r2SCAN predicts that Ho<sub>3</sub>S<sub>4</sub> [Cmmm] has a phonon-limited resistivity at 300 K along the best direction in r2SCAN of 23.27 μΩ cm.
r2SCAN predicts that AlTi<sub>2</sub>Si<sub>3</sub> [Amm2] has a phonon-limited resistivity at 300 K along the best direction in r2SCAN of 12.99 μΩ cm.
r2SCAN predicts that titanium silicon carbide (Ti<sub>3</sub>SiC<sub>2</sub>) [P6<sub>3</sub>/mmc] has a phonon-limited resistivity at 300 K along the best direction in r2SCAN of 17.21 μΩ cm, a ratio of the highest to the lowest resistivity by direction in r2SCAN of 1.34, a phonon-limited resistivity at 77 K by Ziman's formula in r2SCAN of 1.69 μΩ cm, a rise of the phonon-limited resistivity with temperature at 300 K in r2SCAN of 0.440 % per K, a Drude lifetime of the electrons at 300 K in r2SCAN of 14.2 fs and a plasma energy in r2SCAN of 4.28 eV.
r2SCAN predicts that Cu<sub>4</sub>KSe<sub>3</sub> [P4/mmm] has a phonon-limited resistivity at 300 K along the best direction in r2SCAN of 60.45 μΩ cm.
r2SCAN predicts that Ga<sub>4</sub>RuY<sub>2</sub>Ge<sub>2</sub> [I4/mmm] has a phonon-limited resistivity at 300 K along the best direction in r2SCAN of 38.45 μΩ cm.
r2SCAN predicts that Tb<sub>5</sub>AsSe<sub>5</sub> [C2/m] has a phonon-limited resistivity at 300 K along the best direction in r2SCAN of 23.84 μΩ cm.
r2SCAN gives Ti<sub>4</sub>BN<sub>2</sub> [Cmcm] a phonon-limited resistivity at 300 K along the best direction in r2SCAN of 29.02 μΩ cm.
r2SCAN gives Zn<sub>2</sub>PtCa<sub>3</sub> [Pnma] a phonon-limited resistivity at 300 K along the best direction in r2SCAN of 30.64 μΩ cm, a ratio of the highest to the lowest resistivity by direction in r2SCAN of 2.89, a phonon-limited resistivity at 77 K by Ziman's formula in r2SCAN of 10.23 μΩ cm, a rise of the phonon-limited resistivity with temperature at 300 K in r2SCAN of 0.347 % per K, a Drude lifetime of the electrons at 300 K in r2SCAN of 11.3 fs and a plasma energy in r2SCAN of 2.90 eV.
r2SCAN predicts that Hf3AlC2 MAX phase [P63/mmc] has a phonon-limited resistivity at 300 K along the best direction in r2SCAN of 14.96 μΩ cm.
r2SCAN predicts that Al<sub>2</sub>CuSe<sub>4</sub> [I-42m] has a phonon-limited resistivity at 300 K along the best direction in r2SCAN of 41.53 μΩ cm, a ratio of the highest to the lowest resistivity by direction in r2SCAN of 3.71, a phonon-limited resistivity at 77 K by Ziman's formula in r2SCAN of 10.58 μΩ cm, a rise of the phonon-limited resistivity with temperature at 300 K in r2SCAN of 0.358 % per K, a Drude lifetime of the electrons at 300 K in r2SCAN of 13.7 fs and a plasma energy in r2SCAN of 2.55 eV.
r2SCAN gives ZnAg<sub>3</sub>Ba<sub>3</sub> [Cmcm] a phonon-limited resistivity at 300 K along the best direction in r2SCAN of 118.23 μΩ cm, a ratio of the highest to the lowest resistivity by direction in r2SCAN of 1.77, a phonon-limited resistivity at 77 K by Ziman's formula in r2SCAN of 33.07 μΩ cm, a rise of the phonon-limited resistivity with temperature at 300 K in r2SCAN of 0.338 % per K, a Drude lifetime of the electrons at 300 K of 7.89 fs and a plasma energy in r2SCAN of 2.10 eV.
r2SCAN predicts that Nb<sub>3</sub>Ge<sub>2</sub> [P4/mbm] has a phonon-limited resistivity at 300 K along the best direction in r2SCAN of 51.43 μΩ cm.